Simulation summary

lanthanum rhodium lead silicide (La4Rh4PbSi3) in I4mm, tetragonal was studied in DFT-r2SCAN, where its mean density of states in a window of roughly ±0.4 eV centred on EF equals 0.842 states/eV per atom. intermetallic TiCuAl2 in P4/mmm, tetragonal was studied in HSEsol, where its calculated band gap equals 0.00 eV.